| Compound | Case | Functional | Remark | Result |
|---|---|---|---|---|
| clean RuAl(110) | Si atom (bonded to 4 F, and to 2 Ru of the surface) of intact adsorbed SiF4, coverage 1.00 per nm² | r2SCAN+rVV10 | partly dissociated, with a bond stretched by over 18%; at best metastable, as a reacted form is lower | min. Si-F bond distance 1.58 angstrom; largest bonded Si–F distance 1.87 angstrom; smallest r(Si–Ru) to a substrate atom 2.37 angstrom; Si-Ru bond length to surface (max) 2.77 angstrom; z coordinate relative to the highest non-hydrogen atom of the slab without adsorbate 2.0 angstrom |
| 2×1-reconstructed Si(100) slab with both atoms of every dimer singly F-terminated | surface Si atom (bonded to 2 F and 2 Si; 1.5 Å below the adsorbate-free surface's top heavy atom) beside reacted GaMe3 (split into C2H6Ga (on Si) and CH3 (on Si)), coverage 0.85 per nm² | r2SCAN+rVV10 | other products may be lower | min. Si-F bond distance 1.60 angstrom; largest bonded Si–F distance 1.63 angstrom; Si–Si bond length 2.34 angstrom |